{"formula": "Mg2BiI", "sg": "I-42d, tetragonal", "xc": "r²SCAN", "modulus of rigidity (G) [GPa]": 8, "elastic modulus (E) [GPa]": 21}
{"formula": "ordered Sn0.5Si0.5F3", "sg": "R-3m, rhombohedral", "xc": "r2SCAN+rVV10", "net magnetization [μB/atom]": 0.00}